Within DFT-r2SCAN, MgRh<sub>2</sub>Zn (#123) is found to have a density of states within about 0.4 eV of the Fermi energy of 0.731 states/eV per atom.

Within DFT-r2SCAN, BaLaZn<sub>2</sub>Si<sub>2</sub> (#164) is found to have a density of states within about 0.4 eV of the Fermi energy of 0.476 states/eV per atom.

A neutral aluminum vacancy (next to 10 Al) in YRuAl<sub>11</sub> (#2) (26-atom simulation cell) was studied in DFT-r2SCAN, where its density of states within about 0.4 eV of the Fermi energy equals 0.346 states/eV per atom.

Within DFT-HSE06, neutral molybdenum on the nickel site (site 2 of 2) in MoPtNi<sub>2</sub> (#62) (32-atom simulation cell) is found to have a density of states within about 0.4 eV of the Fermi energy of 0.493 states/eV per atom.